Simulation summary

An O atom (bonded to 2 In and 1 Ga at 1.93 to 2.20 Å) in glassy InGaZnO$_{4}$ (undefected host, quenched structure no. 4) was studied in DFT (r2SCAN) (remark: such values missed their lab check; a learned potential made the glass), where its ¹⁷O quadrupole coupling constant (C_Q) equals 4.40 MHz and its EFG tensor asymmetry equals 0.48.